Simulation summary

1. Ti2VGe2Si4 (C222): r2SCAN mass density 5.301 g/cm3, mean nearest-neighbour (NN) spacing 2.550 Å, unit cell dimension a 4.708 Å, cell parameter along the b axis 8.223 Å, cell parameter along the c axis 6.543 Å, average nearest-neighbor distance at the 10-coordinate V site 2.664 Å